Calculated properties

According to PBEsol on HSE06 geometries, C on O's site next to Si on Hf's site in HfZrO4 [Pc] (polar orthorhombic phase, Hf and Zr in alternate (001) planes, charge -1, spin 1/2, on the O site with 2 Hf and 2 Zr at a mean 2.19 Å, about C1 symmetry, nucleus: Zr with 6 O at 2.04 to 2.28 Å and 1 C at 2.33 Å, 2.33 Å from the atom with the most spin) (remark: this charge is never the stable one) has a quadrupole coupling eQVzz/h of ⁹¹Zr of -16.1 MHz and a net spin on the atom (in its Voronoi cell) of 0.060 electrons.
According to r²SCAN+rVV10 with HSE06 band edges, Rh incorporated on the Pb sublattice (RhPb) in galena (lead(II) sulfide) (remark: this method missed its lab check on levels) has a zero phonon line (hole capture at charge -2) of 0.58 eV, a relaxation energy (hole capture at charge -2) of 0.41 eV, a mean phonon energy (hole capture at charge -2) of 17 meV, a lower bound on the Huang Rhys factor (hole capture at charge -2) of 24.4 and a classical barrier to nonradiative capture (hole capture at charge -2) of 0.02 eV.
According to r²SCAN, a Zn atom (bonded to 4 O; 3.45 Å from the defect) at an O vacancy holding one H (charge +1; as H on metal; the missing O was bonded to 1 In and 2 Zn; nearest metals Zn at 1.7 Å, Zn at 1.9 Å, In at 2.2 Å, Zn at 3.3 Å and Zn at 3.5 Å) in amorphous In-Zn-O with In:Zn = 1:1 (remark: not checked against measurements; a learned potential made the glass; without the cell's charged background, about 0.2 eV higher per unit of positive charge; with the core hole its sign may differ) has an initial-state Zn 1s binding-energy shift (relative to its element's mean in the defect-free film) of -0.16 eV and an initial-state Zn 1s binding-energy shift (relative to the same atom without the defect) of 0.04 eV.
According to PBE0-D3(BJ)/SMD//B3LYP-D4, the aqueous cleavage of the Si-N bond of Si(OSiH3)3-NHSiH3 (a cluster model of silicon oxynitride) by H3PO4 with H3O⁺ (3 further explicit waters, etchant at 1 mol/L, its parts already together, associative path) (remark: this method missed its lab check) has a Gibbs energy of the reactant complex relative to the separated reactants (25 °C) of 28.4 kJ/mol, a Gibbs energy of the first transition state relative to the separated reactants (Si-O forms, 25 °C) of 43.7 kJ/mol, a Gibbs energy of the intermediate relative to the separated reactants (adduct, 25 °C) of 11.6 kJ/mol, a Gibbs energy of the second transition state relative to the separated reactants (Si-N breaks, 25 °C) of 24.7 kJ/mol and a Gibbs energy of the product complex relative to the separated reactants (25 °C) of -38.6 kJ/mol.
At the spin-polarized r²SCAN+rVV10 on geometries relaxed without spin level, a ferroelectric o-phase (Pca21) Hf₀.₅Zr₀.₅O₂ (001) layer between two grounded O-terminated RuO₂ (100) contacts (8 cation planes thick, ordered alloy, rutile RuO2 strained to fit the film, abrupt single-domain model, polarization counted from cubic fluorite, with 1/2 O removed and 1/2 N added for each outermost cation at its top interface, at the top electrode) (remark: the same calculation in r2SCAN+rVV10 missed its lab check; an electrode reconstructed; sensitive to spin; includes any change in the interface's bonding) shows a change in the electron barrier on polarization switching (pointing away from the electrode minus toward it) of 0.99 eV.
According to r²SCAN on HSE06 geometries, the Li–Zn complex (LiAl–ZnAl) in AlN (aluminum nitride) (charge -1, spin 1, about Cs symmetry, nucleus: Al with 4 N at 1.86 to 1.91 Å, 4.63 Å from the atom with the most spin, mean of 4 alike) has a quadrupole coupling eQVzz/h of ²⁷Al of 4.52 MHz and a net spin on the atom (in its Voronoi cell) of -0.003 electrons.
According to r²SCAN with semicore states, a Ga atom (bonded to 4 O at 1.84 to 1.91 Å) (the lower in coupling of 2 such) in amorphous In-Ga-O with In:Ga = 1:5 (pristine, quenched model 8) (remark: such values missed their lab check; a learned potential made the glass) has a quadrupole coupling C_Q of ⁷¹Ga of -19.7 MHz.
According to r²SCAN, decohesion at a (111) layer of chromium atoms substituting for iridium in Ir (iridium) [Fm-3m, No. 225] (1 Cr per 4 primitive in-plane unit cells (planar density 3.91 × 10¹⁴ cm⁻²), electrically neutral cell, fracture plane between layers initially 2.22 Å apart) (remark: r2SCAN probably overstates the clean faces' magnetism) has a largest atomic magnetic moment (rigidly separated, far apart) of 2.87 μB.
At the transition-state theory with Eckart tunneling on PBE0-D3(BJ)//ωB97X-D3(BJ) (ωB97X-V for some structures) level, the gas-phase abstraction RuCl2(CO)3 + CH3 → RuCl(CO)3 + CH3Cl (remark: not checked against measurements) shows a log10 of the rate constant in cm³ molecule⁻¹ s⁻¹ (100 °C, high-pressure limit) of -15.9, a log10 of the rate constant in cm³ molecule⁻¹ s⁻¹ (200 °C, high-pressure limit) of -15.3, a log10 of the rate constant in cm³ molecule⁻¹ s⁻¹ (300 °C, high-pressure limit) of -15.0 and a log10 of the rate constant in cm³ molecule⁻¹ s⁻¹ (400 °C, high-pressure limit) of -14.7.
At the r²SCAN level, an O atom (bonded to 3 Ga and 1 Zn; to 2 Ga and 1 Zn without the defect; 3.31 Å from the defect) at an O vacancy (charge 0; the missing O was bonded to 1 In and 2 Ga; nearest metals Ga at 1.8 Å, In at 1.8 Å, Ga at 2.8 Å, Ga at 3.3 Å and Zn at 3.3 Å) in amorphous 1:3:2 indium-gallium-zinc oxide (remark: not checked against measurements; a learned potential made the glass; with the core hole its sign may differ) shows an initial-state O 1s binding-energy shift (relative to its element's mean in the defect-free film) of 0.16 eV and an initial-state O 1s binding-energy shift (relative to the same atom without the defect) of -0.15 eV.
According to PBEsol ΔSCF on HSE06 geometries, an O atom (bonded to 2 Si at 1.57 to 1.59 Å with an angle of 161°; 2.3 Å from the defect's centre; 0.2 Å into the amorphous HfO2 from the SiO2/HfO2 interface nearest the channel's lower face) at interstitial H (charge -1; 0.3 Å into the amorphous HfO2 from the SiO2/HfO2 interface nearest the channel's lower face) in a stack of HfO2/SiO2 on Si(110) (remark: atoms' shifts narrowly missed their lab check; one small model of the interface; includes this model's interface dipole) has a core-level O 1s binding-energy shift (relative to the mean line inside the amorphous SiO2 on the channel's upper face without the defect) of -0.83 eV, an initial-state part of the O 1s shift (relative to the mean line inside the amorphous SiO2 on the channel's upper face without the defect) of -1.03 eV and a final-state (screening) part of the O 1s shift (relative to the mean line inside the amorphous SiO2 on the channel's upper face without the defect) of 0.20 eV.
According to rev-vdW-DF2, an ordered monolayer of the amine C10H6F17N (R-NH2 → RNH2*, R = 1H,1H,2H,2H-perfluorodecyl) on clean β-Ga₂O₃(010) (remark: this kind of calculation missed its lab check) has a packing density with the lowest energy per molecule (out of 1.46 and 2.91) of 1.46 molecules/nm².
According to PBEsol, the band of the skeletal bend at SiH2 bonded to N and O (mixed with the skeletal bend at C bonded to three C and N; rock of CH3 bonded to C; one mode per cell) at the reacting site before the step O-H* + O-SiH2(NHtBu)* → (O)2SiH2* + tBuNH2 (earlier: SiH2(NHtBu)2 binds at O-H and loses NHtBu as tBuNH2) on a-InGaZnO₄ with 6.9 surface OH sites per nm² (cell area 1.2 nm²) (remark: not checked against measurements; one small patch, and a learned potential made the glass; rough, from few k-points) has an infrared intensity (per cell, summed over both in-plane directions) of 20 km/mol.
According to PBE0-D3(BJ) on r²SCAN+rVV10 geometries, the reaction Hf-O + NH3 → Hf-NH2 + H-O of one molecule with one Hf-O bond in HfAl₂O₅ (amorphous) (at one representative 2 Å Hf–O bond, attacked Hf coordinated by 7 O, leaving O by 1 Al and 2 Hf at 103° and 121° to that bond) (remark: barely checked against measurements; a learned potential made the glass; other bonds change too; probably about 0.2 eV too low, to judge by coupled cluster on molecules; the search is unsure in glasses with a metal; the attacked bond doesn't fully break) has a transition-state energy (relative to the free gas and the empty glass) of 2.28 eV and an activation barrier (from the molecule's lowest state beside the bond) of 1.67 eV.
At the r²SCAN level, the B–Si complex (B_{Si}–Siᵢ) in Si (silicon) (net spin moment: 0 μB for charge +1, 1 μB for charge 0) (remark: one charge is never the lowest (negative U); such barriers missed their lab check, and real ones can be far lower) shows a classical capture barrier from the configuration-coordinate curves (hole capture at charge 0) of 0.00 eV.
At the HISS level, Ni incorporated on the Ga sublattice (NiGa) in GaP (gallium(III) phosphide) (net spin moment: 2 μB for charge -1, 1 μB for charge -2) (remark: such barriers missed their lab check, and real ones can be far lower) shows a classical capture barrier from the configuration-coordinate curves (electron capture at charge -1) of 0.63 eV and a Marcus capture barrier (electron capture at charge -1) of 0.41 eV.